{"formula": "GaAlSSe2", "sg": "Cc", "case": "(001) plane strained biaxially by -1.5%", "xc": "PET-MAD-S 1.6 (machine-learned potential)", "remark": "without LO-TO splitting", "highest-frequency Γ mode without LO–TO splitting [1/cm]": 484}
{"formula": "NaAuBaTeSe", "sg": "P2", "xc": "DFT (PBEsol)", "enthalpy of formation [eV per atom]": -1.07}
{"formula": "Mn2CoSn", "sg": "F-43m", "case": "uniaxially strained by -2.4% along [111]", "xc": "revTPSS", "electronic density of states near the Fermi level (within about 0.2 eV) [states/eV per atom]": 1.047, "mean Fermi speed [10⁵ m/s]": 2.452, "DOS spin polarization near EF [%]": -55.80, "maximum atom-resolved spin moment [μ_B]": 3.337}
{"formula": "Ga2Al4Sb3As3", "sg": "Pmm2", "xc": "DFT (PBEsol)", "polycrystalline P-wave velocity [km/s]": 4.854, "aggregate shear-wave velocity VS [km/s]": 2.745, "Debye characteristic temperature from elastic data [K]": 307.6}
{"formula": "In3Ga2AlSb6", "sg": "Pmm2", "xc": "PET-OMat-S (machine-learned potential)", "minimum optical phonon frequency ω_min at the Γ point (imaginary modes negative) [1/cm]": 32.69, "average κL at 300 K [W m-1 K-1]": 8.145, "lattice thermal conductivity (κxx + κyy + κzz)/3 at 300 K with one isotope per element [W m-1 K-1]": 8.197}
{"formula": "Ca2MgTeS2", "sg": "C2/c", "xc": "DFT (PBEsol)", "B0 [GPa]": 54}
{"formula": "MnFe2ZnN", "sg": "P4/mmm", "xc": "optB88-vdW", "net spin moment [μB/atom]": 0.82}
{"formula": "Mn3Si", "sg": "Fm-3m", "xc": "DFT (r2SCAN)", "net spin moment [μB/atom]": 0.75}